Calculated properties

Q: What does r2SCAN meta-GGA give for rhombohedral Al4C3?
A: The density is 2.99 g/cm³, the energy above competing phases is -224 meV/atom and the cohesive energy is 5.54 eV/atom.
In experiments on Al4C3 (R-3m), the density is 2.99 g/cm³ (specific gravity).

Task: estimate the r2SCAN+U result for CrAsO4 [I4_1md].
Answer: density 5.51 g/cm³ and energy above competing phases 26 meV/atom